Simulation summary

BaZnW2Te6 (barium zinc tungsten telluride) in P-1; r²SCAN; ΔHf: -0.53 eV per atom